| compound | case | theory | remark | IAO atomic charge of silicon in the electronic ground state [e] |
|---|---|---|---|---|
| structural model 3 of SiO2 on (001)-oriented Si | Si atom (bonded to 2 O at 1.64 Å and 2 Si at 2.33 to 2.35 Å; 0.6 Å from the defect's centre; 0.9 Å into the Si from the interface) at a regular Si-Si bond with added F (charge +1; 0.6 Å into the Si from the interface) in a stack | HSE06 hybrid DFT | one small model of the interface; the passivant doesn't stay bonded at the defect; the named bond stays whole, and another breaks | 1.05 |